fluorite O2Tb, explicit 4f valence electrons
functional: LDA
spin moment at the Tb site: 6.21 Bohr magnetons
observed: ordered moment = 6.25 μB (for Tb)